Computed values

We ran r²SCAN on an O atom (bonded to 2 In and 1 Ga; 2.18 Å from the defect) at an O vacancy (charge 0; the missing O was bonded to 1 In, 1 Ga and 1 Zn; nearest metals Ga at 1.4 Å, Zn at 1.8 Å, In at 2.2 Å, Zn at 3.0 Å and In at 3.5 Å) in low-density a-InGaZnO4 (ρ = 5.24 g/cm³) (remark: such values missed their lab check; a learned potential made the glass) and found that its quadrupole coupling C_Q of ¹⁷O is 3.80 MHz and its field-gradient asymmetry η is 0.71. When the gas-phase dissociation Ti(NH2)3(NMe2)⁻ → Ti(NH2)3⁻ + NMe2 is calculated with ωB97M-V//ωB97X-D3(BJ) (remark: not checked against measurements; a ground state's spin is unsure; spin-contaminated), the dissociation energy at 0 K is 3.54 eV. When Cl at the (10-12)[1-210] symmetric tilt grain boundary in hcp Ru (substituting for Ru, 5.84 solute atoms per nm²) is calculated with PBEsol + Landauer transport (remark: the same calculation in r2SCAN missed its lab check on pure metals' clean boundaries; may not be converged), the specific resistance added to the clean boundary's is 0.359 fΩ m², the specific resistance is 0.904 fΩ m², the mean electron reflection probability is 61.0 % and the Landauer conductance per area is 0.6751 ×10¹⁵ S/m². We ran rev-vdW-DF2 on the band of the Ti-F stretch of F bonded to Ti (one mode per cell) on fluorinated anatase TiO2(101), with 5.2 terminal F and 5.2 bridging F per nm² (A_cell = 1.2 nm²) (remark: not checked against measurements) and found that its infrared intensity (per cell, field normal to the surface) is 390 km/mol. When Cl2 on (2×1) Si0.5Ge0.5(100) with the dimer dangling bonds saturated by chlorine, one Cl per dimer atom (intact molecule, surface coverage 0.82 nm^-2) is calculated with ωB97M-V//r2SCAN+rVV10 (remark: not checked against measurements; one random arrangement of the alloy; at best metastable, as a reacted form is lower in r2SCAN+rVV10), the adsorption energy (negative if bound) is -0.19 eV. When the Σ21 (111) twist grain boundary in diamond-cubic Ge is calculated with r²SCAN, the radius of the largest interstitial hole, to the nearest nucleus is 2.79 Å. We ran RPBE//r2SCAN+rVV10 on the etch step (*O)3Si(CH3) + HF(g) + HF(g) → (*O)3SiF + CH4(g) + HF(g) (HF replacing CH3, with a second HF as the proton's relay) on amorphous SiO2 slab with 4.1 Si-bound CH3 groups per nm² of surface (reaction site: Si, initial bonds to O: 1.61, 1.64 and 1.66 Å, to C: 1.84 Å, bond broken: 1.84 Å, cell area: 1.45 nm²) (remark: r2SCAN+rVV10 missed its lab check on barriers; a higher saddle may lie on the way; may include the release of crowding strain; one patch of a glass that a learned potential made; one site of one small amorphous model) and found that its activation barrier (from the adsorbed state) is 2.56 eV, its transition-state energy (relative to the separated reactants) is 2.14 eV and its reverse barrier (from the adsorbed products) is 3.80 eV. We ran PBEsol ΔSCF on r2SCAN geometries on an Y-on-Zr substitution in monoclinic HfZrO4 (space group No. 7) (polar orthorhombic phase, Hf and Zr in alternate (001) planes, charge -1, atom: Y with 7 O at 2.15 to 2.35 Å, part of the defect) (remark: such values missed their lab check, which had only other elements) and found that its core-level Y 3d binding-energy shift (relative to Y on Hf's site at charge -1) is 0.02 eV.